| formula | space group | system | method | electronic DOS in a window of about ±0.4 eV centered on the Fermi energy [states/eV per atom] |
|---|---|---|---|---|
| W3MoN4 | Cm | neutral W vacancy (site 3 of 3), 24-atom cell | DFT (PBE) | 0.418 |
| BAlAsSb | Pmm2 | neutral Sb-on-As antisite, 32-atom cell | DFT (PBE) | 0.093 |